compound, space group, case, functional, remark, result, experiment
AgZnAsS4, I-4, -, HSE06+BSE, -, lowest direct exciton binding energy 0.375 eV; EX (lowest bright state) 2.559 eV, -
rhombohedral Na2CaGeCl6, "R3, #146", -, HSE06+BSE, -, lowest direct exciton binding energy 0.881 eV; EX (lowest bright state) 4.241 eV; n(589 nm) with excitonic effects 2.006, -
monoclinic MgGeP2O8, "C2/m, #12", "+2% [001] uniaxial strain, lateral dimensions fixed", HSE06+BSE, -, lowest direct exciton binding energy 0.845 eV; n(589 nm) with excitonic effects 1.779, -
CuAgAl2C2O2Cl8, P1, +0.75% uniaxial strain along [010], HSE06+BSE, -, lowest direct exciton binding energy 3.074 eV; EX (lowest bright state) 3.619 eV, -
tetragonal magnesium selenate, "I-4, #82", +0.75% (001) biaxial strain, HSE06+BSE, -, lowest direct exciton binding energy 2.970 eV; EX (lowest bright state) 4.704 eV; n(589 nm) with excitonic effects 1.566, -
orthorhombic cesium lutetium scandium fluoride (CsLuScF7), "Amm2, #38", -, HSE06+BSE, doubtful, lowest direct exciton binding energy 2.802 eV; EX (lowest bright state) 5.996 eV; n(589 nm) with excitonic effects 1.595, -
orthorhombic RbO2Cl, "Cmcm, #63", sheared by +1.8% between the [001] and [100] axes, HSE06+BSE, -, lowest direct exciton binding energy 3.399 eV; EX (lowest bright state) 3.870 eV, -
tetragonal rubidium silver niobium oxide (Rb2AgNbO4), "I-4, #82", -, HSE06+BSE, -, lowest direct exciton binding energy 1.532 eV; EX (lowest bright state) 2.920 eV; n(589 nm) with excitonic effects 1.901, -
cubic yttrium scandium fluoride (YScF6), "Fm-3m, #225", -, HSE06+BSE, -, lowest direct exciton binding energy 2.990 eV; EX (lowest bright state) 7.041 eV; n(589 nm) with excitonic effects 1.498, -
thortveitite (Sc2Si2O7), C2/m, +0.5% uniaxial strain along [001], HSE06+BSE, -, lowest direct exciton binding energy 1.147 eV; EX (lowest bright state) 5.825 eV; n(589 nm) with excitonic effects 1.871, "unstrained Sc2Si2O7 (C2/m): refractive index = 1.785 (at 589 nm, middle principal value)"
rhombohedral silver tantalum chloride (AgTaCl6), "R-3, #148", -0.75% (0001) biaxial strain, HSE06+BSE, -, lowest direct exciton binding energy 0.828 eV; EX (lowest bright state) 2.709 eV, -
rhombohedral strontium titanium chloride (SrTiCl6), "R-3m, #166", -, HSE06+BSE, -, lowest direct exciton binding energy 2.442 eV; EX (lowest bright state) 1.850 eV, -
rhombohedral mercury lead fluoride (HgPbF6), "R-3, #148", -, HSE06+BSE, -, lowest direct exciton binding energy 0.818 eV, -
orthorhombic gallium vanadate, "Cmcm, #63", -, HSE06+BSE, -, lowest direct exciton binding energy 1.114 eV; EX (lowest bright state) 3.745 eV; n(589 nm) with excitonic effects 2.142, -
monoclinic Na4H2O2BrCl, "Pm, #6", -, HSE06+BSE, -, lowest direct exciton binding energy 0.832 eV; EX (lowest bright state) 4.193 eV; n(589 nm) with excitonic effects 1.773, -
Ca2SrHf2O7, I4/mmm, -, HSE06+BSE, -, lowest direct exciton binding energy 0.474 eV; n(589 nm) with excitonic effects 1.995, -